{"formula": "BaBe2Si2O7", "sg": "Pmn21", "case": "Ba vacancy", "xc": "DD-RSH-CAM", "transition level ε(+1/-1) measured from the VBM [eV]": 2.40, "transition level ε(+1/-1) measured down from the CBM [eV]": 7.47, "transition level ε(-1/-2) measured from the VBM [eV]": 3.02, "transition level ε(-1/-2) measured down from the CBM [eV]": 6.85}
{"formula": "SrCaSn", "sg": "Pnma", "case": "interstitial Sr", "xc": "HSE", "remark": "further charges may be stable", "transition level ε(+2/+1) measured from the VBM [eV]": 0.64, "transition level ε(+2/+1) measured down from the CBM [eV]": 0.03, "transition level ε(+1/0) measured from the VBM [eV]": 0.67, "transition level ε(+1/0) measured down from the CBM [eV]": 0.00}
{"formula": "α-AlF3", "sg": "R-3c", "case": "interstitial Fe", "xc": "r²SCAN with HSE06 band edges", "transition level ε(+3/+2) measured from the VBM [eV]": 1.92, "transition level ε(+3/+2) measured down from the CBM [eV]": 8.59, "transition level ε(+2/+1) measured from the VBM [eV]": 5.97, "transition level ε(+2/+1) measured down from the CBM [eV]": 4.54, "transition level ε(+1/-1) measured from the VBM [eV]": 9.04, "transition level ε(+1/-1) measured down from the CBM [eV]": 1.47}
{"formula": "α-alumina", "case": "carbon replacing aluminum paired with carbon replacing aluminum (CAl–CAl)", "xc": "PBE0", "transition level ε(+4/+3) measured from the VBM [eV]": 0.44, "transition level ε(+3/+2) measured from the VBM [eV]": 0.63}